Task: estimate the rev-vdW-DF2 result for an ordered monolayer of the carboxylic acid C8H8O2 (R-COOH → RCOO* + ½ H2, R = benzyl) on (111) face of bare aluminum (coverage 4.15 molecules nm⁻², 2 per surface cell) (remark: not checked against measurements).
Answer: work function of the uncoated surface 4.24 eV